Relaxed structures from a DFT study of these cases:
- a 2-atom Nb cluster on α-cristobalite SiO2(101) with 4.9 single silanols per nm²
- a single Nb adatom on α-cristobalite SiO2(101) with 4.9 single silanols per nm²
- a 3-atom Nb cluster on α-cristobalite SiO2(101) with 4.9 single silanols per nm²
- a 4-atom Nb cluster on α-cristobalite SiO2(101) with 4.9 single silanols per nm²
- a 5-atom Nb cluster on α-cristobalite SiO2(101) with 4.9 single silanols per nm²
- a 6-atom Nb cluster on α-cristobalite SiO2(101) with 4.9 single silanols per nm²

They can include metastable forms and reference structures, such as a clean host or a free molecule. Learned potentials proposed many of the starting structures, and made any amorphous part.

A slab (H16Nb4O64Si32), relaxed in r2SCAN+rVV10 with the first 40 atoms held:
116
Lattice="12.8567 0 0 -2.0524 12.6918 0 0 0 26.8" pbc="T T F"
H 7.08 2.814 2
H 3.353 5.987 2
H -0.375 9.16 2
H 8.755 12.333 2
H 1.73 0.184 2.474
H 10.859 3.357 2.474
H 7.132 6.53 2.474
H 3.405 9.703 2.474
O 5.86 1.102 3.332
O 2.133 4.275 3.332
O 11.262 7.448 3.332
O 7.535 10.621 3.332
Si 6.589 2.542 3.355
Si 2.862 5.715 3.355
Si -0.866 8.888 3.355
Si 8.264 12.061 3.355
Si 2.254 0.294 3.843
O 9.267 0.518 3.774
Si 11.383 3.467 3.843
O 5.539 3.691 3.774
Si 7.656 6.64 3.843
O 1.812 6.864 3.774
Si 3.929 9.813 3.843
O 10.941 10.037 3.774
O 0 2.816 3.898
O 9.129 5.989 3.898
O 5.402 9.162 3.898
O 1.675 12.335 3.898
Si 5.232 0.017 4.345
O 2.383 1.84 4.29
Si 1.505 3.19 4.345
O 11.512 5.013 4.29
Si 10.634 6.363 4.345
O 7.785 8.186 4.29
Si 6.907 9.536 4.345
O 4.058 11.359 4.29
O 7.806 2.578 4.414
O 4.078 5.75 4.414
O 0.351 8.923 4.414
O 9.48 12.096 4.414
Si 5.374 4.892 4.848
Si 1.659 8.072 4.837
Si 9.098 1.719 4.851
O 10.413 2.66 4.869
O 6.681 5.842 4.868
O 2.952 9.034 4.86
Si 10.778 11.238 4.861
O -0.774 12.192 4.864
O 5.274 0.671 5.819
O 1.477 3.816 5.831
O 10.736 6.955 5.85
O 6.919 10.145 5.835
O 8.823 1.155 6.338
O 5.124 4.328 6.344
O 1.542 7.485 6.331
O 10.587 10.689 6.37
O 9.37 5.208 7.216
O 5.432 8.445 7.228
O 1.763 11.679 7.194
Si 4.633 0.381 7.261
Si 0.905 3.58 7.319
Si 10.134 6.641 7.322
Si 6.269 9.842 7.274
O 0.249 2.101 7.411
O 3.615 1.575 7.648
O 9.046 7.814 7.62
O 5.256 11.039 7.646
Si 9.384 1.285 7.849
Si 5.713 4.499 7.84
O -0.107 4.729 7.766
O 10.873 0.667 7.873
O 7.185 3.876 7.912
Si 1.938 7.736 7.869
Si 11.055 10.827 7.919
O -0.302 10.255 8.107
O 2.109 9.3 8.23
O 9.5 2.821 8.335
O 2.212 3.675 8.31
Si 8.702 4.234 8.325
O 5.786 6.05 8.279
O 3.385 7.053 8.283
Si 1.237 10.655 8.342
O 5.8 0.376 8.379
Si 12.348 1.057 8.399
Si 4.971 7.434 8.412
O 7.451 9.796 8.372
O -1.719 12.37 8.404
O 11.213 6.66 8.52
Si 8.78 8.942 8.744
O 8.401 0.45 8.831
Si 3.451 2.732 8.755
O 0.877 6.964 8.777
O 10.03 9.971 8.832
Si 5.048 12.186 8.767
O 4.744 3.687 8.862
Si -0.364 5.745 9.083
H 11.368 3.549 9.727
O 8.724 4.956 9.782
O 1.445 11.382 9.793
O 12.151 1.706 9.872
O 5.247 8.139 9.851
O 11.336 4.482 10.007
H 9.638 4.889 10.136
Nb 2.151 5.523 10.132
H 3.127 1.032 10.203
O 3.127 2.004 10.2
H 8.678 7.294 10.238
H 6.156 8.079 10.183
O 8.422 8.223 10.164
H 2.341 11.332 10.157
O 4.669 11.505 10.196
H 0.001 2.206 10.35
H 5.031 10.631 10.379
Nb -0.073 4.977 11.549
Nb 1.899 3.47 11.705
Nb 2.314 5.764 12.51

A slab (H16Nb4O64Si32, net moment 2 μB), relaxed in r2SCAN+rVV10 with the first 40 atoms held:
116
Lattice="12.8567 0 0 -2.0524 12.6918 0 0 0 26.8" pbc="T T F"
H 7.08 2.814 2
H 3.353 5.987 2
H -0.375 9.16 2
H 8.755 12.333 2
H 1.73 0.184 2.474
H 10.859 3.357 2.474
H 7.132 6.53 2.474
H 3.405 9.703 2.474
O 5.86 1.102 3.332
O 2.133 4.275 3.332
O 11.262 7.448 3.332
O 7.535 10.621 3.332
Si 6.589 2.542 3.355
Si 2.862 5.715 3.355
Si -0.866 8.888 3.355
Si 8.264 12.061 3.355
Si 2.254 0.294 3.843
O 9.267 0.518 3.774
Si 11.383 3.467 3.843
O 5.539 3.691 3.774
Si 7.656 6.64 3.843
O 1.812 6.864 3.774
Si 3.929 9.813 3.843
O 10.941 10.037 3.774
O 0 2.816 3.898
O 9.129 5.989 3.898
O 5.402 9.162 3.898
O 1.675 12.335 3.898
Si 5.232 0.017 4.345
O 2.383 1.84 4.29
Si 1.505 3.19 4.345
O 11.512 5.013 4.29
Si 10.634 6.363 4.345
O 7.785 8.186 4.29
Si 6.907 9.536 4.345
O 4.058 11.359 4.29
O 7.806 2.578 4.414
O 4.078 5.75 4.414
O 0.351 8.923 4.414
O 9.48 12.096 4.414
Si 9.103 1.72 4.845
Si 5.373 4.89 4.834
Si 1.648 8.064 4.838
O 10.41 2.668 4.866
O 6.675 5.847 4.868
O 2.954 9.018 4.863
Si 10.783 11.238 4.855
O -0.774 12.198 4.863
O 5.26 0.679 5.824
O 1.529 3.838 5.826
O 10.713 6.997 5.831
O 6.906 10.106 5.858
O 8.889 1.129 6.332
O 5.14 4.247 6.295
O 1.442 7.446 6.305
O 10.629 10.679 6.363
O 9.356 5.311 7.245
Si 4.693 0.397 7.303
Si 0.997 3.655 7.337
Si 10.131 6.734 7.318
O 1.883 11.671 7.276
O 0.262 2.21 7.408
Si 6.349 9.908 7.356
O 5.536 8.516 7.497
O 9.087 7.935 7.649
Si 5.814 4.431 7.747
O 5.355 11.128 7.704
Si 9.508 1.32 7.814
O 3.648 1.541 7.763
O 7.282 3.795 7.788
O 0.053 4.864 7.778
Si 1.989 7.674 7.8
O 10.983 0.672 7.881
O 3.434 6.942 7.946
Si -1.672 10.859 7.877
O -0.192 10.233 8.047
O 5.907 6.003 8.096
O 2.249 9.24 8.111
O 9.666 2.876 8.209
Si 8.76 4.223 8.28
Si 4.955 7.276 8.338
Si 1.357 10.567 8.339
O -1.557 12.422 8.289
O 5.895 0.445 8.384
Si 12.469 1.08 8.367
O 2.269 3.681 8.357
O 7.569 9.945 8.412
O 11.238 6.744 8.48
O 8.521 0.559 8.849
Si 3.534 2.789 8.771
O 4.891 3.647 8.816
O 0.864 7.124 8.811
Si 8.889 9.076 8.778
O 10.17 10.062 8.85
Si 5.162 12.305 8.795
Si -0.357 5.834 9.069
H 11.477 3.626 9.554
O 8.674 4.803 9.79
O 12.324 1.676 9.875
O 11.402 4.545 9.862
O 1.528 11.099 9.866
O 4.963 7.557 9.975
H 9.568 4.84 10.173
O 8.547 8.431 10.232
H 2.421 11.084 10.231
H 0.224 2.098 10.313
O 3.158 2.367 10.321
O 4.814 11.709 10.27
H 5.844 7.684 10.355
H 9.152 7.764 10.57
H 3.804 1.855 10.819
H 5.533 11.358 10.8
Nb 1.082 7.026 11.014
Nb 2.149 4.53 11.268
Nb 3.358 6.435 11.455
Nb -0.18 5.029 11.553

A slab (H16Nb4O64Si32), relaxed in r2SCAN+rVV10 with the first 40 atoms held:
116
Lattice="12.8567 0 0 -2.0524 12.6918 0 0 0 26.8" pbc="T T F"
H 7.08 2.814 2
H 3.353 5.987 2
H -0.375 9.16 2
H 8.755 12.333 2
H 1.73 0.184 2.474
H 10.859 3.357 2.474
H 7.132 6.53 2.474
H 3.405 9.703 2.474
O 5.86 1.102 3.332
O 2.133 4.275 3.332
O 11.262 7.448 3.332
O 7.535 10.621 3.332
Si 6.589 2.542 3.355
Si 2.862 5.715 3.355
Si -0.866 8.888 3.355
Si 8.264 12.061 3.355
Si 2.254 0.294 3.843
O 9.267 0.518 3.774
Si 11.383 3.467 3.843
O 5.539 3.691 3.774
Si 7.656 6.64 3.843
O 1.812 6.864 3.774
Si 3.929 9.813 3.843
O 10.941 10.037 3.774
O 0 2.816 3.898
O 9.129 5.989 3.898
O 5.402 9.162 3.898
O 1.675 12.335 3.898
Si 5.232 0.017 4.345
O 2.383 1.84 4.29
Si 1.505 3.19 4.345
O 11.512 5.013 4.29
Si 10.634 6.363 4.345
O 7.785 8.186 4.29
Si 6.907 9.536 4.345
O 4.058 11.359 4.29
O 7.806 2.578 4.414
O 4.078 5.75 4.414
O 0.351 8.923 4.414
O 9.48 12.096 4.414
Si 5.372 4.894 4.849
Si 1.645 8.059 4.835
Si 10.78 11.243 4.84
Si 9.104 1.719 4.857
O 10.41 2.669 4.865
O 6.681 5.843 4.865
O 2.948 9.019 4.867
O -0.769 12.189 4.866
O 5.253 0.606 5.847
O 1.518 3.858 5.821
O 10.702 6.998 5.821
O 6.994 10.146 5.845
O 5.137 4.337 6.347
O 1.413 7.398 6.284
O 10.572 10.682 6.337
O 8.904 1.152 6.359
O 5.634 8.421 7.239
O 0.26 2.142 7.279
Si 0.978 3.602 7.323
O 9.44 5.248 7.299
Si 10.166 6.692 7.308
Si 6.401 9.84 7.312
Si 4.729 0.387 7.352
O 1.922 11.655 7.48
O 3.707 1.565 7.731
O 9.084 7.857 7.66
O 5.373 11.019 7.701
O 7.246 3.855 7.822
Si 5.77 4.488 7.828
O -0.02 4.741 7.836
O 3.519 6.926 7.844
Si 2.037 7.56 7.754
Si -1.693 10.858 7.827
O 10.982 0.704 7.942
Si 9.482 1.298 7.867
O -0.229 10.181 7.91
O 2.193 9.139 8.086
Si 12.499 1.081 8.328
O 9.557 2.835 8.35
Si 8.729 4.229 8.342
O 5.897 6.032 8.298
Si 5.003 7.374 8.291
Si 1.295 10.445 8.324
O -1.547 12.403 8.273
O 5.971 0.435 8.382
O 2.217 3.596 8.363
O 11.35 6.808 8.39
O 7.554 9.788 8.462
Si 3.505 2.754 8.811
O 1.105 6.807 8.826
Si 8.944 9.019 8.765
O 10.156 10.073 8.813
Si 5.172 12.195 8.797
O 8.544 0.43 8.861
O 4.824 3.686 8.866
Si -0.353 5.814 9.071
O 5.036 8.14 9.733
O 12.501 1.75 9.819
H 11.572 3.658 9.768
O 8.58 4.913 9.809
O 11.317 4.593 9.872
O 1.296 10.759 9.957
O 4.77 11.543 10.232
H 0.493 1.858 10.266
O 3.15 2.167 10.284
H 9.44 4.958 10.258
O 9.032 8.33 10.269
H 2.172 10.944 10.335
H 8.531 7.507 10.367
H 4.413 7.878 10.42
H 5.16 10.688 10.441
H 3.866 1.886 10.857
Nb 1.082 7.043 11.052
Nb 11.32 7.867 11.259
Nb 0.34 9.254 11.513
Nb -0.776 5.583 11.613

A slab (H16Nb4O64Si32), relaxed in r2SCAN+rVV10 with the first 40 atoms held:
116
Lattice="12.8567 0 0 -2.0524 12.6918 0 0 0 26.8" pbc="T T F"
H 7.08 2.814 2
H 3.353 5.987 2
H -0.375 9.16 2
H 8.755 12.333 2
H 1.73 0.184 2.474
H 10.859 3.357 2.474
H 7.132 6.53 2.474
H 3.405 9.703 2.474
O 5.86 1.102 3.332
O 2.133 4.275 3.332
O 11.262 7.448 3.332
O 7.535 10.621 3.332
Si 6.589 2.542 3.355
Si 2.862 5.715 3.355
Si -0.866 8.888 3.355
Si 8.264 12.061 3.355
Si 2.254 0.294 3.843
O 9.267 0.518 3.774
Si 11.383 3.467 3.843
O 5.539 3.691 3.774
Si 7.656 6.64 3.843
O 1.812 6.864 3.774
Si 3.929 9.813 3.843
O 10.941 10.037 3.774
O 0 2.816 3.898
O 9.129 5.989 3.898
O 5.402 9.162 3.898
O 1.675 12.335 3.898
Si 5.232 0.017 4.345
O 2.383 1.84 4.29
Si 1.505 3.19 4.345
O 11.512 5.013 4.29
Si 10.634 6.363 4.345
O 7.785 8.186 4.29
Si 6.907 9.536 4.345
O 4.058 11.359 4.29
O 7.806 2.578 4.414
O 4.078 5.75 4.414
O 0.351 8.923 4.414
O 9.48 12.096 4.414
Si 9.102 1.716 4.848
Si 5.379 4.894 4.845
O 10.406 2.671 4.865
O 6.68 5.849 4.866
Si 1.651 8.067 4.854
O 2.954 9.021 4.863
Si 10.78 11.239 4.852
O -0.774 12.196 4.862
O 5.286 0.676 5.812
O 10.622 6.992 5.823
O 6.929 10.181 5.825
O 1.519 3.8 5.85
O 8.888 1.095 6.322
O 5.176 4.315 6.338
O 1.479 7.512 6.363
O 10.603 10.679 6.356
Si 4.599 0.41 7.234
O 1.76 11.692 7.187
O -0.025 2.272 7.319
Si 0.805 3.665 7.296
Si 10.048 6.838 7.322
O 5.511 8.522 7.271
Si 6.276 9.95 7.276
O 9.223 5.446 7.443
O 3.559 1.611 7.545
O -0.087 4.947 7.627
O 9.028 8.07 7.606
O 5.242 11.148 7.606
Si 9.38 1.33 7.845
Si 5.702 4.516 7.854
Si 1.967 7.743 7.885
Si 11.085 10.938 7.881
O 10.837 0.676 8.083
O 9.54 2.902 8.145
O 7.167 3.894 8.053
O -0.305 10.317 8.14
O 3.438 7.122 8.151
O -1.634 12.517 8.205
O 5.803 6.077 8.251
O 2.087 9.313 8.26
O 5.732 0.441 8.384
Si 12.354 1.141 8.379
O 1.993 3.545 8.45
Si 8.708 4.262 8.415
O 11.263 6.953 8.361
Si 4.995 7.465 8.388
O 7.428 9.997 8.41
Si 1.243 10.684 8.354
Si 3.385 2.723 8.69
Si 5.008 12.279 8.744
O 8.323 0.593 8.827
O 4.633 3.729 8.795
Si 8.78 9.175 8.759
O 0.967 6.977 8.903
O 10.025 10.205 8.856
Si -0.41 5.942 8.96
O 1.471 11.427 9.793
O 12.561 1.715 9.893
O 5.207 8.103 9.873
O 8.907 4.698 9.964
O 3.093 1.989 10.136
H 2.374 11.393 10.142
H 3.149 1.021 10.171
H 6.105 8.053 10.228
O 8.443 8.477 10.192
O 4.645 11.578 10.169
H 11.753 2.094 10.358
H 5.083 10.75 10.388
H 9.284 3.977 10.521
H 9.056 7.819 10.534
Nb 1.277 3.512 10.891
Nb 1.601 5.995 10.954
Nb 11.849 4.672 11.097
O 10.612 2.993 11.184
H 10.49 2.517 12.012
Nb 0.614 5.093 12.935

A slab (H16Nb4O64Si32), relaxed in r2SCAN+rVV10 with the first 40 atoms held:
116
Lattice="12.8567 0 0 -2.0524 12.6918 0 0 0 26.8" pbc="T T F"
H 7.08 2.814 2
H 3.353 5.987 2
H -0.375 9.16 2
H 8.755 12.333 2
H 1.73 0.184 2.474
H 10.859 3.357 2.474
H 7.132 6.53 2.474
H 3.405 9.703 2.474
O 5.86 1.102 3.332
O 2.133 4.275 3.332
O 11.262 7.448 3.332
O 7.535 10.621 3.332
Si 6.589 2.542 3.355
Si 2.862 5.715 3.355
Si -0.866 8.888 3.355
Si 8.264 12.061 3.355
Si 2.254 0.294 3.843
O 9.267 0.518 3.774
Si 11.383 3.467 3.843
O 5.539 3.691 3.774
Si 7.656 6.64 3.843
O 1.812 6.864 3.774
Si 3.929 9.813 3.843
O 10.941 10.037 3.774
O 0 2.816 3.898
O 9.129 5.989 3.898
O 5.402 9.162 3.898
O 1.675 12.335 3.898
Si 5.232 0.017 4.345
O 2.383 1.84 4.29
Si 1.505 3.19 4.345
O 11.512 5.013 4.29
Si 10.634 6.363 4.345
O 7.785 8.186 4.29
Si 6.907 9.536 4.345
O 4.058 11.359 4.29
O 7.806 2.578 4.414
O 4.078 5.75 4.414
O 0.351 8.923 4.414
O 9.48 12.096 4.414
Si 9.101 1.718 4.848
Si 1.648 8.063 4.849
Si 10.782 11.242 4.841
O 10.405 2.671 4.862
Si 5.379 4.892 4.855
O 6.679 5.852 4.861
O 2.951 9.019 4.865
O -0.771 12.191 4.862
O 5.252 0.655 5.828
O 1.568 3.822 5.823
O 10.623 7.004 5.834
O 6.933 10.171 5.828
O 8.869 1.126 6.33
O 1.433 7.482 6.34
O 10.618 10.639 6.331
O 5.211 4.326 6.356
O 0.079 2.2 7.241
Si 4.64 0.422 7.297
Si 0.911 3.576 7.274
O 9.274 5.329 7.318
Si 10.049 6.744 7.32
O 5.509 8.485 7.251
Si 6.285 9.9 7.272
O 1.847 11.667 7.297
O -0.077 4.814 7.584
O 5.253 11.087 7.641
O 3.612 1.595 7.676
O 9.038 7.944 7.75
Si 9.46 1.305 7.828
Si -1.699 10.938 7.824
O 10.92 0.641 7.92
Si 5.72 4.502 7.887
Si 1.979 7.636 7.854
O 3.451 7.001 7.997
O 7.194 3.877 8.083
O -0.256 10.247 8.07
O -1.552 12.5 8.131
O 9.581 2.864 8.216
O 2.134 9.207 8.237
O 5.84 6.065 8.291
Si 1.293 10.572 8.337
O 5.835 0.419 8.388
Si 12.414 1.129 8.355
O 2.066 3.569 8.405
Si 8.736 4.231 8.394
O 11.251 6.786 8.395
Si 4.971 7.416 8.354
O 7.46 9.922 8.385
Si 5.103 12.256 8.749
O 8.446 0.521 8.83
Si 3.397 2.741 8.819
O 4.678 3.725 8.838
Si -0.312 5.891 8.764
Si 8.828 9.167 8.771
O 10.078 10.208 8.808
O 0.963 6.888 8.861
O 12.492 1.758 9.815
O 5.168 8.039 9.843
O 8.891 4.818 9.895
O 1.465 11.162 9.877
H 4.862 8.936 10.013
H 9.788 4.919 10.236
O -0.655 5.137 10.161
H 2.375 11.336 10.162
O 4.832 11.494 10.176
O 3.255 2.095 10.291
H -0.334 4.232 10.263
O 8.805 8.794 10.364
H 2.379 1.776 10.586
H 8.073 8.281 10.72
H 5.219 11.876 10.968
Nb 10.144 10.942 11.271
Nb -0.337 11.834 11.331
Nb 12.626 0.739 11.596
Nb -1.602 11.502 13.433
H 12.622 0.569 13.533

A slab (H16Nb4O64Si32), relaxed in r2SCAN+rVV10 with the first 40 atoms held:
116
Lattice="12.8567 0 0 -2.0524 12.6918 0 0 0 26.8" pbc="T T F"
H 7.08 2.814 2
H 3.353 5.987 2
H -0.375 9.16 2
H 8.755 12.333 2
H 1.73 0.184 2.474
H 10.859 3.357 2.474
H 7.132 6.53 2.474
H 3.405 9.703 2.474
O 5.86 1.102 3.332
O 2.133 4.275 3.332
O 11.262 7.448 3.332
O 7.535 10.621 3.332
Si 6.589 2.542 3.355
Si 2.862 5.715 3.355
Si -0.866 8.888 3.355
Si 8.264 12.061 3.355
Si 2.254 0.294 3.843
O 9.267 0.518 3.774
Si 11.383 3.467 3.843
O 5.539 3.691 3.774
Si 7.656 6.64 3.843
O 1.812 6.864 3.774
Si 3.929 9.813 3.843
O 10.941 10.037 3.774
O 0 2.816 3.898
O 9.129 5.989 3.898
O 5.402 9.162 3.898
O 1.675 12.335 3.898
Si 5.232 0.017 4.345
O 2.383 1.84 4.29
Si 1.505 3.19 4.345
O 11.512 5.013 4.29
Si 10.634 6.363 4.345
O 7.785 8.186 4.29
Si 6.907 9.536 4.345
O 4.058 11.359 4.29
O 7.806 2.578 4.414
O 4.078 5.75 4.414
O 0.351 8.923 4.414
O 9.48 12.096 4.414
Si 9.105 1.717 4.853
O 10.405 2.676 4.865
Si 5.379 4.896 4.855
O 6.684 5.845 4.863
Si 1.645 8.064 4.851
O 2.951 9.015 4.864
Si 10.782 11.239 4.852
O -0.775 12.197 4.861
O 5.247 0.647 5.831
O 1.532 3.831 5.823
O 10.642 7.009 5.821
O 6.956 10.168 5.826
O 1.395 7.481 6.335
O 10.607 10.666 6.35
O 8.912 1.14 6.351
O 5.196 4.353 6.369
O 0.058 2.169 7.222
O 5.45 8.517 7.192
Si 4.596 0.397 7.284
Si 0.849 3.581 7.256
O 9.214 5.354 7.267
Si 9.99 6.785 7.272
Si 6.266 9.914 7.258
O 1.757 11.674 7.268
O 3.594 1.617 7.633
O -0.171 4.784 7.59
O 8.975 7.982 7.624
O 5.257 11.139 7.562
Si 9.382 1.331 7.889
Si 5.644 4.579 7.91
Si 1.917 7.662 7.855
Si 11.076 10.886 7.885
O 3.39 7.024 7.99
O 10.862 0.745 8.134
O -0.317 10.265 8.148
O 7.118 3.967 8.173
O 2.049 9.223 8.246
O -1.655 12.455 8.25
O 9.483 2.906 8.258
O 5.772 6.144 8.306
Si 4.89 7.514 8.344
O 5.761 0.41 8.407
Si 12.408 1.129 8.365
O 2.001 3.588 8.392
Si 8.678 4.288 8.357
O 11.164 6.795 8.38
O 7.401 9.916 8.413
Si 1.237 10.612 8.389
Si -0.394 5.906 8.738
Si 5.028 12.221 8.744
O 8.342 0.543 8.841
Si 3.339 2.756 8.755
O 4.587 3.784 8.843
O 0.9 6.87 8.839
Si 8.754 9.105 8.78
O 10.001 10.134 8.822
O 5.007 8.306 9.747
O -0.227 1.828 9.822
O 8.927 4.95 9.854
O 1.479 11.262 9.861
H 9.856 5.022 10.14
O -0.797 5.169 10.137
O 4.707 11.444 10.136
H 0.668 1.767 10.181
O 2.997 2.076 10.194
O 8.615 8.336 10.199
H 4.971 10.513 10.184
H 2.384 11.212 10.196
H -0.426 4.296 10.307
H 3.451 1.26 10.428
H 5.431 7.803 10.55
H 7.897 8.537 10.899
Nb 7.401 6.311 11.067
Nb 5.142 5.664 12.023
Nb 6.219 7.712 12.934
Nb 7.173 5.508 13.421

A slab (H16Nb4O64Si32), relaxed in r2SCAN+rVV10 with the first 40 atoms held:
116
Lattice="12.8567 0 0 -2.0524 12.6918 0 0 0 26.8" pbc="T T F"
H 7.08 2.814 2
H 3.353 5.987 2
H -0.375 9.16 2
H 8.755 12.333 2
H 1.73 0.184 2.474
H 10.859 3.357 2.474
H 7.132 6.53 2.474
H 3.405 9.703 2.474
O 5.86 1.102 3.332
O 2.133 4.275 3.332
O 11.262 7.448 3.332
O 7.535 10.621 3.332
Si 6.589 2.542 3.355
Si 2.862 5.715 3.355
Si -0.866 8.888 3.355
Si 8.264 12.061 3.355
Si 2.254 0.294 3.843
O 9.267 0.518 3.774
Si 11.383 3.467 3.843
O 5.539 3.691 3.774
Si 7.656 6.64 3.843
O 1.812 6.864 3.774
Si 3.929 9.813 3.843
O 10.941 10.037 3.774
O 0 2.816 3.898
O 9.129 5.989 3.898
O 5.402 9.162 3.898
O 1.675 12.335 3.898
Si 5.232 0.017 4.345
O 2.383 1.84 4.29
Si 1.505 3.19 4.345
O 11.512 5.013 4.29
Si 10.634 6.363 4.345
O 7.785 8.186 4.29
Si 6.907 9.536 4.345
O 4.058 11.359 4.29
O 7.806 2.578 4.414
O 4.078 5.75 4.414
O 0.351 8.923 4.414
O 9.48 12.096 4.414
Si 5.38 4.898 4.843
Si 9.106 1.719 4.854
O 10.408 2.674 4.865
O 6.683 5.846 4.868
Si 1.644 8.065 4.85
O 2.952 9.014 4.865
Si 10.778 11.235 4.863
O -0.776 12.194 4.861
O 5.246 0.647 5.833
O 1.535 3.829 5.826
O 10.681 7.014 5.808
O 6.946 10.165 5.828
O 1.395 7.483 6.336
O 8.903 1.172 6.361
O 5.199 4.342 6.36
O 10.591 10.678 6.365
O 9.198 5.386 7.226
Si 9.978 6.82 7.238
O 5.429 8.548 7.221
Si 4.6 0.416 7.29
O 0.114 2.155 7.261
Si 0.87 3.585 7.271
Si 6.288 9.93 7.281
O 1.721 11.717 7.288
O 8.971 8.033 7.501
O 3.637 1.674 7.635
O -0.162 4.78 7.603
O 5.292 11.169 7.587
Si 9.38 1.383 7.896
Si 5.665 4.592 7.878
Si 1.892 7.691 7.861
Si 11.029 10.853 7.921
O 3.367 7.06 8.024
O 10.857 0.795 8.127
O 7.139 4.021 8.195
O 2.03 9.254 8.233
O -0.339 10.268 8.156
O 9.485 2.957 8.271
O 5.715 6.146 8.332
O -1.707 12.424 8.309
O 5.765 0.422 8.411
Si 12.408 1.128 8.393
O 2.042 3.633 8.393
Si 8.706 4.357 8.368
O 11.148 6.81 8.354
Si 4.868 7.549 8.361
O 7.411 9.899 8.429
Si 1.206 10.637 8.397
Si -0.416 5.925 8.725
Si 3.36 2.785 8.772
O 0.874 6.893 8.84
Si 8.733 9.008 8.805
Si 5.045 12.256 8.76
O 8.338 0.604 8.854
O 4.627 3.824 8.886
O 9.985 10.062 8.854
O -0.248 1.84 9.849
O 9.053 5.057 9.829
O 4.99 8.311 9.786
O 1.454 11.27 9.876
H 10.008 5.071 10.05
O 12.011 5.195 10.125
O 8.537 8.124 10.099
O 3.033 2.112 10.212
H 2.359 11.211 10.21
O 4.721 11.507 10.164
H 0.622 1.736 10.252
H -0.465 4.33 10.315
H 5.07 10.613 10.277
H 3.52 1.327 10.478
H 5.428 7.83 10.543
Nb 5.642 5.337 10.933
Nb 7.853 6.532 11.252
H 7.126 7.747 12.522
Nb 7.104 4.53 12.803
Nb 5.851 6.509 13.148

A slab (H16Nb4O64Si32, net moment 2 μB), relaxed in r2SCAN+rVV10 with the first 40 atoms held:
116
Lattice="12.8567 0 0 -2.0524 12.6918 0 0 0 26.8" pbc="T T F"
H 7.08 2.814 2
H 3.353 5.987 2
H -0.375 9.16 2
H 8.755 12.333 2
H 1.73 0.184 2.474
H 10.859 3.357 2.474
H 7.132 6.53 2.474
H 3.405 9.703 2.474
O 5.86 1.102 3.332
O 2.133 4.275 3.332
O 11.262 7.448 3.332
O 7.535 10.621 3.332
Si 6.589 2.542 3.355
Si 2.862 5.715 3.355
Si -0.866 8.888 3.355
Si 8.264 12.061 3.355
Si 2.254 0.294 3.843
O 9.267 0.518 3.774
Si 11.383 3.467 3.843
O 5.539 3.691 3.774
Si 7.656 6.64 3.843
O 1.812 6.864 3.774
Si 3.929 9.813 3.843
O 10.941 10.037 3.774
O 0 2.816 3.898
O 9.129 5.989 3.898
O 5.402 9.162 3.898
O 1.675 12.335 3.898
Si 5.232 0.017 4.345
O 2.383 1.84 4.29
Si 1.505 3.19 4.345
O 11.512 5.013 4.29
Si 10.634 6.363 4.345
O 7.785 8.186 4.29
Si 6.907 9.536 4.345
O 4.058 11.359 4.29
O 7.806 2.578 4.414
O 4.078 5.75 4.414
O 0.351 8.923 4.414
O 9.48 12.096 4.414
Si 5.376 4.889 4.85
Si 1.645 8.063 4.848
Si 9.108 1.721 4.853
O 10.409 2.676 4.863
O 6.676 5.851 4.865
O 2.953 9.015 4.867
Si 10.784 11.238 4.855
O -0.773 12.195 4.864
O 5.238 0.657 5.821
O 1.554 3.845 5.815
O 10.66 7.02 5.819
O 6.881 10.178 5.833
O 5.195 4.279 6.335
O 1.406 7.473 6.33
O 8.942 1.157 6.36
O 10.627 10.66 6.358
O 0.205 2.108 7.221
O 9.27 5.307 7.212
Si 4.64 0.411 7.292
Si 0.921 3.558 7.265
Si 10.047 6.724 7.277
O 5.528 8.525 7.346
Si 6.323 9.936 7.327
O 1.882 11.651 7.349
O -0.143 4.715 7.623
O 3.586 1.575 7.66
O 9.011 7.892 7.691
Si 1.968 7.609 7.839
O 5.32 11.125 7.781
Si 9.498 1.368 7.871
Si 5.722 4.465 7.854
O 3.442 6.948 7.913
Si -1.68 10.84 7.876
O 7.204 3.86 8.049
O 10.965 0.736 8.058
O -0.206 10.218 8.069
O 5.839 6.035 8.221
O 5.867 0.533 8.338
O 9.615 2.928 8.266
Si 8.733 4.277 8.348
Si 4.946 7.37 8.312
O 2.139 9.158 8.262
O -1.574 12.397 8.282
Si 12.509 1.088 8.359
O 2.093 3.62 8.378
O 11.229 6.744 8.375
O 7.57 9.952 8.351
Si 1.34 10.553 8.417
Si 3.387 2.739 8.773
O 4.697 3.687 8.833
Si -0.336 5.852 8.763
O 0.965 6.814 8.826
Si 8.86 9.083 8.77
O 10.152 10.04 8.841
Si 5.109 12.375 8.791
O 8.474 0.601 8.859
O -0.168 1.791 9.816
O 8.865 4.994 9.803
O 5.049 7.982 9.814
O 1.614 11.191 9.888
H 0.711 1.724 10.213
O 2.999 2.097 10.215
H 9.731 4.953 10.228
O -0.701 5.166 10.188
H 8.474 7.482 10.321
O 8.621 8.437 10.27
O 4.744 11.864 10.31
H -0.332 4.298 10.38
H 3.512 1.362 10.561
H 4.8 7.493 10.636
H 1.876 10.591 10.618
H 3.808 11.939 10.558
Nb 5.245 9.81 11.208
Nb 7.507 9.698 11.978
Nb 3.836 9.159 12.956
Nb 5.997 8.943 13.577
